Simulation summary

When delafossite CuEuO$_2$ is calculated with DFT-PBE, the crystal density is 6.11 g/cm3, the energy relative to competing phases is -37 meV atom⁻¹, the E$_{coh}$ is 4.93 eV per atom and the electronic density of states at the Fermi level N(E$_F$) is 1.29 per eV per atom.